DFT results

With r2SCAN+rVV10, we obtain for YSiTe3 [R-3] a volume per atom of 33.1 Å³ per atom. Calculations on the (10-11) surface of TmHfN2 [P6_3/mmc] with DFT-r2SCAN yield a work function of 2.87 eV. With r2SCAN+rVV10, we obtain for a neutral tellurium-site vacancy (V_Te) in SrPbTe2 [R-3m] (Te-rich growth conditions) a defect formation enthalpy ΔHf of 3.30 eV. With r2SCAN+rVV10, we obtain for WF5 [P-1] a calculated density of 5.84 g/cm³ and an E_coh of 4.87 eV atom⁻¹. Calculations on La2Au3Sn5 [Cmc2_1] with DFT-r2SCAN yield a calculated energy band gap of 0.00 eV. Calculations on Ir4Cu [P-3m1] with DFT-r2SCAN yield a calculated density of 20.01 g/cm³, an E_coh of 6.40 eV atom⁻¹ and a total DOS at the Fermi energy of 1.159 per eV per atom. Calculations on RbSn12Te12I [R-3] with r2SCAN+rVV10 yield an enthalpy of formation of -0.34 eV atom⁻¹. With DFT-r2SCAN, we obtain for Al17P18H3 [Cm] a shear modulus of 46 GPa and a Young's modulus of elasticity of 116 GPa.